DFT results

At the ωB97M(2)//PBE0-D3(BJ) level, the gas-phase reaction Rh(cod)Cp → Rh(cod) + Cp (cod: 1,5-cyclooctadiene) (remark: not checked against measurements; far from the other functionals) shows a reaction enthalpy at 298 K of 436.0 kJ/mol.